Formula & Space group & Case & Functional & Result \\
\hline
orthorhombic AgCs2NbSe4 & Fddd & inner-shell 3d electrons of Ag atoms, reference: silver, in space group 225 & r2SCAN & BE relative to the VBM 367.76 eV; core-level shift -0.54 eV; initial-state core-level shift -1.39 eV; core-level shift due to final-state effects 0.86 eV \\
orthorhombic bismuth sulphide & - & inner-shell 4f electrons of Bi atoms, reference: bismuth, in space group 166 & r2SCAN & BE relative to the VBM 157.27 eV; core-level shift 0.27 eV; initial-state core-level shift -0.22 eV; core-level shift due to final-state effects 0.49 eV \\
infinite-layer CaCuO2 & - & inner-shell 2p electrons of Ca atoms, reference: calcium, in space group 225 & r2SCAN & BE relative to the VBM 344.82 eV; core-level shift -1.38 eV; initial-state core-level shift -3.49 eV; core-level shift due to final-state effects 2.11 eV \\
tetragonal MgO4V2 & I41/a & inner-shell 2p3/2 electrons of Mg atoms & HSE06 & BE relative to the VBM 48.58 eV \\